CdHg4S5 [Imm2, No. 44], (100) surface plane, thickness t = 6.2 Å by DFT (r2SCAN) → mean nearest-neighbor separation 2.502 angstrom, film thickness t from the outermost nuclear positions 4.516 angstrom, smallest interatomic separation 2.468 angstrom
TaNbO5 [P2_1/m, No. 11], (010) surface plane, thickness t = 7.7 Å by DFT (PBE) → mean nearest-neighbor separation 1.868 angstrom, film thickness t from the outermost nuclear positions 6.314 angstrom, smallest interatomic separation 1.818 angstrom
LaTaO4 [C2/c, No. 15], (010) surface plane, thickness t = 11.4 Å by DFT (PBEsol) → mean nearest-neighbor separation 1.954 angstrom, film thickness t from the outermost nuclear positions 10.48 angstrom, smallest interatomic separation 1.834 angstrom
Si2CGe [R3m, No. 160], (11-20) surface plane, thickness t = 6.8 Å by DFT (PBEsol) → mean nearest-neighbor separation 2.053 angstrom, film thickness t from the outermost nuclear positions 6.828 angstrom, smallest interatomic separation 1.796 angstrom
NbMoN2 [P-6m2], (11-20) surface, 8.8 Å film by DFT (PBEsol) → mean nearest-neighbor separation 2.086 angstrom, film thickness t from the outermost nuclear positions 7.300 angstrom, smallest interatomic separation 2.017 angstrom
TiCoSi4 [Amm2, No. 38], (010) surface plane, thickness t = 3.5 Å by DFT (r2SCAN) → mean nearest-neighbor separation 2.335 angstrom, film thickness t from the outermost nuclear positions 3.878 angstrom, smallest interatomic separation 2.158 angstrom
rutile (TiO2), (100) surface plane, thickness t = 11.6 Å by DFT (PBE) → mean nearest-neighbor separation 1.889 angstrom, film thickness t from the outermost nuclear positions 11.22 angstrom, smallest interatomic separation 1.850 angstrom
TiReSi [P-62m, No. 189], (10-10) surface plane, thickness t = 7.9 Å by DFT (PBE) → mean nearest-neighbor separation 2.497 angstrom, film thickness t from the outermost nuclear positions 6.158 angstrom, smallest interatomic separation 2.454 angstrom
HfO2 [C2/m, No. 12], (100) surface plane, thickness t = 12.6 Å by DFT (r2SCAN) → mean nearest-neighbor separation 1.971 angstrom, film thickness t from the outermost nuclear positions 12.21 angstrom, smallest interatomic separation 1.863 angstrom
SiSSe [P3m1, No. 156], sheet, thickness of 4 layers by PBE+D3(BJ) → mean nearest-neighbor separation 2.374 angstrom, thickness between the outermost atoms 20.44 angstrom, mean interlayer d-spacing 5.893 angstrom
wurtzite BP, (11-20) surface plane, thickness t = 14.4 Å by DFT (PBE) → mean nearest-neighbor separation 1.933 angstrom, film thickness t from the outermost nuclear positions 12.90 angstrom, smallest interatomic separation 1.863 angstrom
PdAuSn8 [C222, No. 21], (010) surface plane, thickness t = 11.8 Å by DFT (PBE) → mean nearest-neighbor separation 2.810 angstrom, film thickness t from the outermost nuclear positions 8.685 angstrom, smallest interatomic separation 2.770 angstrom
Cu2NiSn [Pmn21], (100) surface, 4.3 Å film by DFT (PBEsol) → mean nearest-neighbor separation 2.510 angstrom, film thickness t from the outermost nuclear positions 2.612 angstrom, smallest interatomic separation 2.453 angstrom
rock-salt CsI, (001) surface plane, thickness t = 7.8 Å by DFT (r2SCAN) → mean nearest-neighbor separation 3.833 angstrom, film thickness t from the outermost nuclear positions 3.859 angstrom, smallest interatomic separation 3.833 angstrom
Co2Al5 [C2/m, No. 12], (110) surface plane, thickness t = 10.4 Å by DFT-LDA → mean nearest-neighbor separation 2.383 angstrom, film thickness t from the outermost nuclear positions 9.307 angstrom, smallest interatomic separation 2.270 angstrom
CuPt-ordered InGaSb2 [R3m], (11-20) surface, 4.5 Å film by DFT (PBE) → mean nearest-neighbor separation 2.701 angstrom, film thickness t from the outermost nuclear positions 3.081 angstrom, smallest interatomic separation 2.648 angstrom